Simulation summary

When CdTe (F-43m) is measured, the band gap is 1.56 eV (zincblende, 300 K). With DD-RSH-CAM, we obtain for CdTe a calculated widest gap near the Fermi level of 1.549 eV and a calculated gap between filled and empty levels of 1.549 eV.

Calculations on V<sub>3</sub>Ir<sub>4</sub>Al<sub>8</sub> in Pm-3m, no. 221 with LDA yield a density of states within about 0.4 eV of the Fermi level of 0.652 states/eV per atom, a spin polarisation near the Fermi level of 56.21 % and a largest spin moment on one atom of 1.711 μB.

With PET-OMAD-S (machine-learned potential), we obtain for RuSbS in P2<sub>1</sub>, no. 4 an energy of formation of -0.46 eV per atom.

With GW (G0W0@r²SCAN), we obtain for SnGeSi8 in Cm a calculated band gap of 0.85 eV.

Calculations on LuGaB<sub>2</sub>O<sub>5</sub>N in P1, no. 1 (mid pair) with r²SCAN+D3(BJ)-ATM yield a net spin moment of the cell of 2 μB and a largest spin moment on one atom of 0.513 μB.

Calculations on Pd<sub>2</sub>B in Pnnm, no. 58 with optB86b-vdW yield a density of states within about 0.4 eV of the Fermi level of 0.268 states/eV per atom.

Calculations on a neutral H interstitial in TaTe2H in R3m (28-atom cell) with rVV10 yield a calculated widest gap near the Fermi level of 1.022 eV and a calculated gap between filled and empty levels of 0.000 eV.

With PBEsol0, we obtain for monoclinic NaOH in P21/m a calculated widest gap near the Fermi level of 5.522 eV and a calculated gap between filled and empty levels of 5.522 eV.